Calculated properties

La1 O5 W1 in P21/c, No. 14; r²SCAN+rVV10; atomic volume: 12.5 Å³ per atom
Fe2Ni4H in Cmmm; r2SCAN; atomic volume: 9.7 Å³ per atom
Ir2O3F in P-1; r2SCAN; atomic volume: 11.0 Å³ per atom
In1 O4 Zn2 in P-1, No. 2; r2SCAN; atomic volume: 13.1 Å³ per atom
Cr1 O6 Sr2 Ti1 in P4/mmm, No. 123; r²SCAN+U; atomic volume: 11.6 Å³ per atom
C2 Zr7 in R-3m, No. 166, no spin; r2SCAN; atomic volume: 19.5 Å³ per atom
Bi1 Sb2 Se5 in P63/mmc, No. 194; r²SCAN+rVV10; atomic volume: 27.6 Å³ per atom
Fe1 O6 Sb3 in P21/c, No. 14; r²SCAN+U+rVV10; atomic volume: 14.7 Å³ per atom